First-principles data

r²SCAN predicts that Si_O in monoclinic gallium oxide (neutral defect, Si relaxed away from the ideal threefold O position shared by two Ga-centered tetrahedra) has a closest Si···O contact distance among O atoms adjacent to Si or to its site before relaxation of 1.79 Å, a Si–O stretching force constant for the nearest O among the neighbors of Si and of its initial site of 10.7 eV/Å², a silicon–gallium separation (3 closest Ga atoms neighbouring Si or its initial position) of 2.22 Å and a Si–Ga stretching force constant for the 3 nearest Ga atoms among the neighbors of Si and of its initial site of 14.5 eV/Å².